r2SCAN+rVV10 run on La6AsTe3S2 (C2/m) finished: unscreened free-carrier plasma energy ħω_p = 2.65 eV, lowest bare plasma energy over all polarisations = 1.89 eV, lowest volume plasmon energy Ep = 1.84 eV, extent of the optically clear region above the plasmon energy = 0.00 eV, αs (opaque sample) = 55 %, visible light transmission (VLT) through a 10 nm film = 73 %